Calculated properties

compound & symmetry & case & theory & remark & result \\
\hline
cubic CdTe & F-43m & interstitial Cu at the Cd core of the Frank partial of interstitial type, b = 1/3⟨111⟩, ξ = ⟨110⟩, SF plane (111), best core geometry from the search, supercell length 18.5 Å per defect along the line & dielectric-dependent r²SCAN hybrid on r²SCAN geometries & the same calculation in r2SCAN missed its lab check in Si; includes the potential of a charged line, which depends on the cell & dislocation binding energy of the defect with charge +1, positive if attractive 0.64 eV \\
reaction Rh(cod)(Cp)* → Rh(cyclo[CH2CH2CHCHCH2CHCHCH])(Cp)* + H* on Rh(211) precovered with 1.1 (Cp) per nm² & - & 1.78 nm² cell, cod: 1,5-cyclooctadiene & RPBE//rev-vdW-DF2 & - & E$_{TS}$ − E(gas-phase reactant) 1.96 eV; change in apparent activation energy relative to the clean surface, both measured from the gas phase 1.25 eV \\
reaction Ti(CH3)2Cp2* → Ti(CH3)2(Cp)* + (Cp)* on Si/Ti-terminated Ti5Si3(0001) & - & - & RPBE//rev-vdW-DF2 & this method puts whole depositions too far uphill; the program warned about an electronic state & energy change of the surface reaction, each species adsorbed on its own -1.46 eV \\
Zn$_4$SeS$_3$ & No. 215 & K atom occupying a Zn lattice site, chemically ordered alloy, growth conditions giving the lowest formation energy, Δμ(K) = -2.18 eV, Δμ(Zn) = -1.56 eV with respect to elemental K and Zn & r²SCAN with HSE06 band edges & not converged with the cell's size; not checked against measurements & formation energy at the VBM for charge state +1 2.79 eV; formation energy at the VBM for charge state -1 3.53 eV; formation energy for E$_F$ in the middle of the band gap 2.01 eV \\
Ge(100)-(2×1) with every dimer capped by one SH and one H, the SH groups aligned on one side of the row & - & surface S atom (bonded to Ge, and to Zn of the adsorbate; 0.1 Å below the adsorbate-free surface's top heavy atom) beside the adsorbed product of the step S-H* + ZnEt2 → S-ZnEt* + C2H6, surface concentration Γ = 0.78 nm⁻² & r²SCAN on r²SCAN+rVV10 geometries & the product may have lower forms & Bader atomic charge q(S) in the electronic ground state -0.84 e; Bader atomic charge q(S) in the core-hole final state, hole charge counted -0.52 e \\
B4 ZnO & - & Ag dopant on a Zn site (Ag$_{\mathrm{Zn}}$), ground-state configuration in each charge state & HSE06 & not checked against measurements & change in defect formation energy at -1.5% volumetric strain under hydrostatic deformation, charge state +1, Fermi level at the VBM 111 meV; change in defect formation energy at +1.5% volumetric strain under hydrostatic deformation, charge state +1, Fermi level at the VBM -110 meV; E$_{form}$(ε$_{biax}$ = -2%) − E$_{form}$(ε$_{biax}$ = 0), (001) plane, q = +1, E$_F$ = E$_V$ 248 meV; E$_{form}$(ε$_{biax}$ = +2%) − E$_{form}$(ε$_{biax}$ = 0), (001) plane, q = +1, E$_F$ = E$_V$ -272 meV; ΔE$_{form}$ (-1% strain, uniaxial stress ∥ [100], q = +1, E$_F$ at VBM, most stable orientation) 32 meV; ΔE$_{form}$ (+1% strain, uniaxial stress ∥ [100], q = +1, E$_F$ at VBM, most stable orientation) -55 meV \\
amorphous Ga-Zn-O with Ga:Zn = 1:2 & - & Zn atom (bonded to 4 O at 1.94 to 2.14 Å), pristine structure from quench run 4 & HSE06 on r²SCAN geometries & such values missed their lab check; a learned potential made the glass & ⁶⁷Zn NMR quadrupolar coupling parameter C_Q -17.7 MHz \\
aqueous hydrolysis of the Si-O bond of SiF$_2$-O in the ring SiF$_2$O(SiH$_2$O)$_2$ (a cluster model of strained SiO$_2$), assisted by H$_3$PO$_4$ & - & explicit solvation by 3 further H2O, 1 mol dm⁻³ etchant, by an associative mechanism & LC-ωPBE-D3(BJ)/SMD//B3LYP-D4 & this method missed its lab check & ΔG(IM2) relative to isolated reactants (adduct, T = 25 °C) 27.0 kJ/mol; ΔG‡ for Si-O cleavage with H transfer via TS3 measured from the separated reactants at 25 °C 27.4 kJ/mol \\
tetragonal GeO$_2$ & - & Ir dopant on a Ge site (Ir$_{\mathrm{Ge}}$), charge +1, spin 1, about D2h symmetry, nucleus: Ir with 6 O at 1.92 to 1.93 Å, part of the defect and with the most spin & HSE06 & transition-metal guests' couplings missed their lab check; much of the isotropic part may be the PAW potential's error; the PAW potential made test molecules' isotropic parts too large; the orbital term is left out, and may be large; the isotropic part lacks core polarization; in a test radical the isotropic part was over 25% off the all-electron value & smallest-magnitude principal value of the ¹⁹³Ir hyperfine tensor -59.3 MHz; intermediate-magnitude principal value of the ¹⁹³Ir hyperfine tensor -90.7 MHz; principal value of A(¹⁹³Ir) with the largest magnitude -91.3 MHz \\
gaseous SnCl3(SMe) & - & name: trichloro(methanethiolato)tin & binary-encounter-Bethe (BEB) theory on G0W0 levels//ωB97X-D3(BJ) & not checked against measurements & σ$_{ion}$ (total, electron impact, 12 eV) 0.387 Å²; σ$_{ion}$ (total, electron impact, 15 eV) 3.00 Å²; σ$_{ion}$ (total, electron impact, 20 eV) 8.06 Å²; σ$_{ion}$ (total, electron impact, 30 eV) 14.8 Å²; σ$_{ion}$ (total, electron impact, 50 eV) 19.7 Å²; σ$_{ion}$ (total, electron impact, 70 eV) 20.3 Å² \\
aqueous Ta-O scission with NH$_3$ as the etching species (TaO(OH)$_2$-OTaO(OH)$_2$ cluster for Ta$_2$O$_5$) & - & 3 additional explicit waters, etchant concentration 1 mol/L, via initial coordination of the entering group to the metal & r²SCAN-D4/SMD//B3LYP-D4 & this method missed its lab check; the change with temperature is unreliable; the metal has fewer neighbors than in many solids, so may react far more easily than its film; the metal may hold too few waters; ωB97M-V's barriers on metals are below measured ones; forms with a further bridge, which can be much lower, were left out & log10 of the pseudo-first-order Eyring rate constant per bond in s⁻¹ at 80 °C and 1 mol/L etchant 3.0 \\
O_ad on Cp/Ir(111) with a Cp surface density of 1.2 nm⁻² & - & surface cell area 1.61 nm² & optB88-vdW//rev-vdW-DF2 & the same calculation in rev-vdW-DF2 missed its lab check on clean surfaces & energy of formation from H$_2$O(g) and H$_2$(g) 0.43 eV \\
aqueous conversion of [WO(C6H4O2)2(OH)]⁻ (distorted octahedral, singlet, ligand bound by 4 phenolic O) to [WO2(C6H4O2)(C6H5O2)(H2O)]⁻ (octahedral, singlet, ligand bound by 3 phenolic O, protonated at phenolic O) & - & balanced by liquid water; ligand, in any protonation state: catecholate & LC-ωPBE-D3(BJ)/SMD//B3LYP-D4 with no outer waters & not checked against measurements & ΔG° at 25 °C 7.2 kJ/mol \\
hydroxylated hexagonal La$_2$O$_3$(0001) surface at a coverage of 10.0 OH nm⁻² & - & Zr atom (in C4H13N2OZr; bonded to 2 N and O, and to 3 O of the surface) of the adsorbed product of the step O-Zr(NMe2)3* + H2O → O-Zr(NMe2)2(OH)* + HNMe2 (earlier: Zr(NMe2)4 binds at O-H and loses NMe2 as HNMe2), surface concentration Γ = 0.83 nm⁻² & HSE06 ΔSCF on r²SCAN+rVV10 geometries & its lab check passed, but had no case like this; one of several forms of this termination; the surface is metastable, as it has a lower form; its calibration, in a metal, may not carry over; the product may have lower forms; a little less sure, as it converged slowly; less sure for a transition metal in a compound & Zr 3d5/2 binding energy (referenced to the vacuum level of the adsorbate-free surface, calibrated to one measured line) 184.17 eV \\
Mo_i in amorphous MgAl$_2$O$_4$ & - & E$_F$ = (E$_{VBM}$ + E$_{CBM}$)/2 & DD-PBE0 on r²SCAN geometries & not checked against measurements; a learned potential made the glass; a higher charge may be more stable & ground-state charge state 3 e \\
zircon-type HfSiO$_4$ & - & P–Ti defect pair (P$_{\mathrm{Si}}$–Ti$_{\mathrm{Hf}}$), ground-state configuration in each charge state & HSE06 & not checked against measurements & minimum principal component of the elastic dipole tensor, charge state +1, Fermi level at the valence band maximum (positive for expansion) -12.9 eV; median eigenvalue of P$_{ij}$ for q = +1 and E$_F$ = E$_v$ (positive = lattice expansion) -12.5 eV; largest eigenvalue of the defect force-dipole tensor at charge +1, with the Fermi level at the valence band edge (positive when the defect expands the lattice) -12.3 eV \\
4H-SiC & - & S–vacancy defect pair (S$_{\mathrm{C}}$–V$_{\mathrm{C}}$), 4H, charge state +1, S = 1/2, hexagonal and quasi-cubic C sites, approximately Cs symmetry & DD-PBE0 on HSE06 geometries & - & total spin population on the C atoms 0.36 electrons; total spin population on the S atoms 0.00 electrons; total spin population on the Si atoms 0.64 electrons \\
hydrogenated amorphous silicon carbide (SiC:H) with 42% H (modelled as Si40C44H60) & - & reaction Si-H + HBr → Si-Br + H2 of one molecule with one Si-H bond, at one 1.49 Å bond picked as typical, with the attacked Si bonded to 2 H and 2 C, and the leaving H to 1 Si, before the molecule comes & r²SCAN+rVV10 & the glass is a bond-switching model & Bader effective charge of the Si being attacked 2.69 e; leaving H Bader charge -0.68 e \\
beta-Ga$_2$O$_3$ & - & F–Fe defect pair (F$_{\mathrm{O}}$–Fe$_{\mathrm{Ga}}$), charge 0, spin 2, on the O site with 3 Ga at a mean 1.91 Å and the Ga site with 6 O at a mean 2.00 Å, about C1 symmetry, nucleus: O with 2 Ga at 1.80 to 1.90 Å and 1 Fe at 2.06 Å, 2.06 Å from the atom with the most spin & HSE06 & - & oxygen-17 hyperfine interaction tensor eigenvalue closest to zero -8.59 MHz; ¹⁷O HFC principal value A$_{ii}$ (second largest in magnitude) -10.6 MHz; ¹⁷O HFC principal value A$_{ii}$ (greatest in magnitude) -14.9 MHz; core-polarization contribution to the ¹⁷O isotropic hyperfine coupling constant 1.28 MHz \\
the reaction Cu(Cp)* → Cu(cyclo[CCHCHCHCH])* + H* on Al/Cu-terminated η2-CuAl(001) (axes b < c < a) & - & - & harmonic transition-state theory on RPBE//rev-vdW-DF2 & - & log10 k$_f$(200 °C) in s⁻¹ -1.9; log10 k$_f$(300 °C) in s⁻¹ 0.5; log10 k$_f$(400 °C) in s⁻¹ 2.3; log10 k$_b$ (s⁻¹ per site, unit coverages) at 300 °C 3.5 \\
protolytic elimination of CH$_4$ from Ta(CH$_3$)$_3$Cl$_2$ + HI to form Ta(CH$_3$)$_2$Cl$_2$I in the gas phase & - & - & r²SCAN-D4//ωB97X-D3(BJ) & the same calculation in ωB97M-V missed its lab check on transition metals' reaction enthalpies & reaction enthalpy ΔH$_r$ (298 K) -142.3 kJ/mol \\
6-coordinate surface site on α-AlF$_3$(01-12) & - & reaction Al* + F* + Htfac(g) → Al(tfac)* + HF(g) (tfac = trifluoroacetylacetonate) at a top Al atom (originally bonded to 6 F), 1.92 nm² surface cell & RPBE//r²SCAN+rVV10 & not checked against measurements & reaction energy of the ligand's uptake 0.13 eV \\
interstitial Pt atom in amorphous hydrogenated silicon nitride, a-SiN:H, containing 20 at.% H & - & E$_F$ = (E$_{VBM}$ + E$_{CBM}$)/2 & r²SCAN+rVV10 on r²SCAN geometries & not checked against measurements; the glass is a bond-switching model & ground-state charge state 0.00 e \\
V_O defect in the interface region of a-Al$_2$O$_3$ on a-SiO$_2$ & - & 0.9 Å into the amorphous SiO2 from interface 1, total charge 0, reaction: Si-Si + H2O → Si-OH + H-Si & HSE06 & one path at one site in one model; an end point may not be fully relaxed; more than one step, with one saddle converged; not checked against measurements & barrier for the forward reaction 2.00 eV \\
amorphous In-Zn-O with In:Zn = 1:5 & - & O atom (bonded to 2 In and 1 Zn; to 2 In and 2 Zn without the defect; 2.91 Å from the defect) at an O vacancy holding two H (charge +2; as one H on metal and a hydroxyl; the missing O was bonded to 4 Zn; nearest metals Zn at 1.7 Å, Zn at 2.0 Å, Zn at 2.2 Å, Zn at 2.6 Å and In at 3.1 Å) & r²SCAN & not checked against measurements; a learned potential made the glass; includes a lasting rearrangement of the glass; without the cell's charged background, about 0.2 eV higher per unit of positive charge; with the core hole its sign may differ & O 1s binding energy shift in the initial-state approximation, relative to the O mean in the pristine film 0.37 eV; change in the atom's initial-state O 1s binding energy on introducing the defect -0.20 eV \\
theta-Al$_2$O$_3$ & C2/m & S interstitial (S$_{\mathrm{i}}$), lowest-energy structure on the migration pathway & HSE06 & not checked against measurements & charge-state -2 relaxation volume, Fermi level pinned to the valence band edge 18.1 Å^3; charge-state -2 relaxation volume, Fermi level pinned to the conduction band edge 3.5 Å^3 \\
Ta$_2$O$_5$ with an amorphous structure & - & reaction Ta-O + CH3OH → Ta-OCH3 + H-O of one molecule with one Ta-O bond, local geometry of one site picked for low-energy transition and final states: 1.97 Å bond from the attacked Ta (6 O ligands) to the leaving O (bound to 2 Ta, 171° apart) & transition-state theory on r²SCAN+rVV10 & not checked against measurements; a learned potential made the glass; other bonds change too; may be several orders of magnitude too high; the search is unsure in glasses with a metal; the attacked bond doesn't fully break; no tunnelling or back reaction & log10 of the first-order rate constant in s⁻¹ at 25 °C for a molecule adjacent to the bond 7.9; common logarithm of the rate per bond in s⁻¹ at sorption equilibrium with 1 bar of gas at 25 °C 1.9 \\
β-Si3N4(10-10) with 4.5 NH2 and 4.5 NH per nm² & - & intact adsorbed InMe3, coverage 0.76 per nm² & r²SCAN on r²SCAN+rVV10 geometries & - & ΔE$_{vac}$ (adsorbate-covered minus adsorbate-free surface) 0.51 eV \\
the reaction SiH3N(CH3)2* → SiH2N(CH3)2* + H* on Si-terminated IrSi(011) (axes b < a < c) precovered with 3.8 N(CH3)2 per nm² & - & 1.57 nm² cell & harmonic transition-state theory on rev-vdW-DF2 & this method missed its lab check on clean surfaces' barriers; the layer rearranges into a higher form than its reference, and a lower one may exist; it may split as it lands; may be too fast, as any rise to the separated fragments isn't counted & log10 k$_f$(200 °C) in s⁻¹ 10.1; log10 k$_f$(300 °C) in s⁻¹ 10.5; log10 k$_f$(400 °C) in s⁻¹ 10.8 \\
amorphous In-Ga-O with In:Ga = 2:1 & - & In atom (bonded to 6 O; 2.83 Å from the defect) at an O vacancy holding two H (charge +2; as one H on metal and a hydroxyl; the missing O was bonded to 1 In and 2 Ga; nearest metals Ga at 1.8 Å, Ga at 2.0 Å, In at 2.6 Å, In at 3.3 Å and In at 3.3 Å) & r²SCAN & such values missed their lab check, which had only other elements; a learned potential made the glass; includes a lasting rearrangement of the glass & quadrupole coupling constant C_Q of ¹¹⁵In -188 MHz; EFG asymmetry parameter η 0.59 \\
a-Si:H (10% H, H$_{12}$Si$_{108}$ cell) & - & reaction Si-Si + CH3OH → Si-OCH3 + H-Si of one molecule with one Si-Si bond, at one 2.29 Å bond picked as typical, with the attacked Si bonded to 2 H and 2 Si, and the leaving Si to 4 Si at angles of 101°, 103° and 132° to the bond, in the product & r²SCAN+rVV10 & a learned potential made the glass; other bonds change too; the attacked bond doesn't fully break & separation between the attacked Si and the departing Si 2.64 Å; Si(attacked)–O(molecule) distance 1.72 Å; r(O_mol···H_transferred) 2.26 Å; interatomic distance between the departing Si and the migrating H 1.55 Å \\
AlH3(N(CH3)3) adsorbed on Al-terminated θ-CuAl2(001) precovered with 1.1 iPr-amd per nm² & - & 1.83 nm² cell, iPr-amd: N,N'-diisopropylacetamidinate & rev-vdW-DF2 & - & Bader charge on the adsorbate (net) -0.77 e; change in surface work function after adsorption -0.46 eV; highest-frequency harmonic mode of the adsorbate 3047 cm⁻¹ \\